Computed values

Task: estimate the DFT (r2SCAN) result for the interface between Ru3Be and a-SiO2 (remark: a learned potential made the glass).
Answer: effective metal work function 4.38 eV, Φm,vac (separated metal slab) 4.58 eV and unrelaxed work of separation 1.38 J m⁻²

Task: estimate the HSE06 + SOC result for the interface of GaSb with In0.0625Al0.9375Sb, strained to AlSb (001).
Answer: conduction band offset of the second layer with respect to the first layer 0.572 eV, valence band offset of the first layer with respect to the second layer 0.453 eV, theoretical band gap of the first layer 0.466 eV and theoretical band gap of the second layer 1.49 eV

Task: estimate the r2SCAN+rVV10 result for a bilayer with ZrSe2 on top of GeS.
Answer: binding energy between the layers 16.7 meV/Å², d_int 3.23 angstrom and interlayer dipole step 0.127 eV

Q: What does r2SCAN+rVV10 give for the Fm-3m Pt(111)/Pm-3m HoRh(111) interface?
A: The work of separation W_sep is 4.06 J m⁻², the d_min (film–substrate) is 2.68 angstrom and the CPD is 1.87 eV.